Ba5Zn2Ga3Pb (P-6m2) was studied in r2SCAN, where its unscreened plasma frequency ωp from the r²SCAN functional equals 2.43 eV, its electrical resistivity of a square nanowire 8 nm wide at 300 K (r2SCAN) equals 65.0 micro-ohm cm, its ρph(77 K) from Ziman's formula with r2SCAN equals 11.98 micro-ohm cm, its phonon-limited (1/ρ)(dρ/dT) at T = 300 K from r2SCAN equals 0.34 % per K, its r2SCAN Drude scattering time τ at 300 K equals 14.7 fs and its maximum-to-minimum directional resistivity ratio from the r²SCAN functional equals 4.43.
Within r2SCAN, cubic LiMgPtSb (#216) is found to have an unscreened plasma frequency ωp from the r²SCAN functional of 2.41 eV, a ρph(77 K) from Ziman's formula with r2SCAN of 8.16 micro-ohm cm, a temperature coefficient of the phonon-limited resistivity at 300 K of 0.35 % per K, a r2SCAN Drude scattering time τ at 300 K of 20.0 fs, a maximum-to-minimum directional resistivity ratio from the r²SCAN functional of 1 and a r2SCAN electron-phonon resistivity at 300 K in the lowest-resistivity direction of 41.93 micro-ohm cm.
Pd5InSi (P4/mmm) was studied in r2SCAN, where its unscreened plasma frequency ωp from the r²SCAN functional equals 5.26 eV, its electrical resistivity of a square nanowire 8 nm wide at 300 K (r2SCAN) equals 20.4 micro-ohm cm, its ρph(77 K) from Ziman's formula with r2SCAN equals 1.37 micro-ohm cm, its phonon-limited (1/ρ)(dρ/dT) at T = 300 K from r2SCAN equals 0.36 % per K, its r2SCAN Drude scattering time τ at 300 K equals 23.0 fs and its ratio of the largest to the smallest principal resistivity equals 1.06.
TiSb2 (I4/mcm) was studied in r2SCAN, where its unscreened plasma frequency ωp from the r²SCAN functional equals 1.59 eV, its ρph(77 K) from Ziman's formula with r2SCAN equals 7.84 micro-ohm cm, its phonon-limited (1/ρ)(dρ/dT) at T = 300 K from r2SCAN equals 0.36 % per K, its Drude transport lifetime τtr at T = 300 K equals 39.7 fs, its maximum-to-minimum directional resistivity ratio from the r²SCAN functional equals 1.51 and its r2SCAN electron-phonon resistivity at 300 K in the lowest-resistivity direction equals 38.00 micro-ohm cm.
Within r2SCAN, LaThBeSi3 (Fmmm) is found to have an unscreened plasma frequency ωp from the r²SCAN functional of 3.89 eV, an electrical resistivity of a square nanowire 8 nm wide at 300 K (r2SCAN) of 39.9 micro-ohm cm, a ρph(77 K) from Ziman's formula with r2SCAN of 3.50 micro-ohm cm, a temperature coefficient of the phonon-limited resistivity at 300 K of 0.40 % per K, a r2SCAN Drude scattering time τ at 300 K of 10.8 fs and a maximum-to-minimum directional resistivity ratio from the r²SCAN functional of 1.78.
orthorhombic NbPSe (#71) was studied in r2SCAN, where its unscreened plasma frequency ωp from the r²SCAN functional equals 2.97 eV, its electrical resistivity of a square nanowire 8 nm wide at 300 K (r2SCAN) equals 60.2 micro-ohm cm, its ρph(77 K) from Ziman's formula with r2SCAN equals 6.41 micro-ohm cm, its phonon-limited (1/ρ)(dρ/dT) at T = 300 K from r2SCAN equals 0.39 % per K, its r2SCAN Drude scattering time τ at 300 K equals 9.8 fs and its ratio of the largest to the smallest principal resistivity equals 2.05.
SrSnP (P4/nmm) was studied in r2SCAN, where its unscreened plasma frequency ωp from the r²SCAN functional equals 4.12 eV, its electrical resistivity of a square nanowire 8 nm wide at 300 K (r2SCAN) equals 59.2 micro-ohm cm, its ρph(77 K) from Ziman's formula with r2SCAN equals 10.15 micro-ohm cm, its temperature coefficient of the phonon-limited resistivity at 300 K equals 0.34 % per K, its r2SCAN Drude scattering time τ at 300 K equals 6.2 fs and its maximum-to-minimum directional resistivity ratio from the r²SCAN functional equals 5.72.
rhombohedral Rb₄Au₇Sn₂ (#166) was studied in r2SCAN, where its unscreened plasma frequency ωp from the r²SCAN functional equals 2.42 eV, its electrical resistivity of a square nanowire 8 nm wide at 300 K (r2SCAN) equals 99.4 micro-ohm cm, its ρph(77 K) from Ziman's formula with r2SCAN equals 20.27 micro-ohm cm, its phonon-limited (1/ρ)(dρ/dT) at T = 300 K from r2SCAN equals 0.339 % per K, its r2SCAN Drude scattering time τ at 300 K equals 9.5 fs and its maximum-to-minimum directional resistivity ratio from the r²SCAN functional equals 1.83.
CsCl-type LuAu was studied in r2SCAN, where its unscreened plasma frequency ωp from the r²SCAN functional equals 6.23 eV, its electrical resistivity of a square nanowire 8 nm wide at 300 K (r2SCAN) equals 25.7 micro-ohm cm, its ρph(77 K) from Ziman's formula with r2SCAN equals 4.26 micro-ohm cm, its phonon-limited (1/ρ)(dρ/dT) at T = 300 K from r2SCAN equals 0.34 % per K, its Drude transport lifetime τtr at T = 300 K equals 6.9 fs and its maximum-to-minimum directional resistivity ratio from the r²SCAN functional equals 1.
orthorhombic tantalum monohydride (TaH) (#66) was studied in r2SCAN, where its unscreened plasma frequency ωp from the r²SCAN functional equals 5.85 eV, its electrical resistivity of a square nanowire 8 nm wide at 300 K (r2SCAN) equals 20.8 micro-ohm cm, its ρph(77 K) from Ziman's formula with r2SCAN equals 1.45 micro-ohm cm, its temperature coefficient of the phonon-limited resistivity at 300 K equals 0.37 % per K, its r2SCAN Drude scattering time τ at 300 K equals 16.4 fs and its maximum-to-minimum directional resistivity ratio from the r²SCAN functional equals 1.36.
orthorhombic Li₂PdPtH₂ (#65) was studied in r2SCAN, where its unscreened plasma frequency ωp from the r²SCAN functional equals 7.00 eV, its electrical resistivity of a square nanowire 8 nm wide at 300 K (r2SCAN) equals 8.4 micro-ohm cm, its ρph(77 K) from Ziman's formula with r2SCAN equals 0.54 micro-ohm cm, its phonon-limited (1/ρ)(dρ/dT) at T = 300 K from r2SCAN equals 0.501 % per K, its r2SCAN Drude scattering time τ at 300 K equals 23.1 fs and its ratio of the largest to the smallest principal resistivity equals 2.04.
Within r2SCAN, B2 TiRu (#221) is found to have an unscreened plasma frequency ωp from the r²SCAN functional of 4.73 eV, an electrical resistivity of a square nanowire 8 nm wide at 300 K (r2SCAN) of 25.7 micro-ohm cm, a ρph(77 K) from Ziman's formula with r2SCAN of 0.47 micro-ohm cm, a phonon-limited (1/ρ)(dρ/dT) at T = 300 K from r2SCAN of 0.40 % per K, a r2SCAN Drude scattering time τ at 300 K of 42.0 fs and a maximum-to-minimum directional resistivity ratio from the r²SCAN functional of 1.